At the LAK level, tetragonal Mo3Ni2Si10 [I4/mmm] shows a computed band gap of 0.00 eV.
At the PBE0@PBE level, Mg2ZnO3 [Immm] (-1.6% biaxial strain in the (010) plane) shows a computed smallest direct gap of 6.123 eV.
At the HSE06@PBE level, a two-dimensional (2D) nanosheet of As2Sb2STe5 shows a computed band gap of 0.60 eV.
According to GGA-PBEsol, a two-dimensional (2D) nanosheet of ordered Hf0.5Ti0.5Te3 has a mean distance to the nearest neighbour of 2.849 Å, a height between the outermost atoms of 6.543 Å, a lattice constant a of 3.763 Å, a lattice constant b of 5.870 Å and a mean distance from the Te site to its first shell of neighbours of 2.951 Å.